DFT results

Calculations on AlNbO$_4$ (Pnc2) with GGA-PBEsol yield a lowest optical phonon at the zone centre (negative if imaginary) of 144.1 cm⁻¹.
Calculations on AlGaPSb (P3m1) with PET-OMAD-S (machine-learned potential) yield a lowest optical phonon at the zone centre (negative if imaginary) of 53.60 cm⁻¹.